Computed values

r2SCAN meta-GGA gives a nanosheet of germanium monosulfide (GeS) a lattice parameter along the a axis of 3.457 Å and a height difference Δz between the highest and lowest atoms of 1.339 Å.